Computed values

- Al8CuMoTa (Cm), neutral Al vacancy (next to 8 Al, 2 Mo and 2 Ta), relative to the pure elements, supercell of 33 atoms: SG4 (remark: doubtful: it includes the strain energy of another functional's geometry) formation enthalpy 2.11 eV
- MoTa2W2 (R-3m), (0001) facet, 13.7 Å slab: HSE density of states N(E) averaged over approximately EF ± 0.2 eV 0.691 states/eV per atom
- ZrTiSe2Te2 (P2/m), sheet, 1 layer: rVV10 cleavage energy Ecl 0.42 J/m^2
- Ba2Au (I4/mcm): PET-MAD-S 1.6 (machine-learned potential) (remark: without LO-TO splitting) maximum zone-center phonon frequency (no LO-TO splitting) 93 1/cm